First-principles data

According to r²SCAN, cobalt monoboride in Pnma (wavelength: 633, thickness: 10) has a reflectance at 633 nm of 61 %, a plasmonic quality −ε1/ε2 at 633 nm of 0.08, a lightness L* of 81, a redness a* of -1, a yellowness b* of 8 and a chroma C* of 8.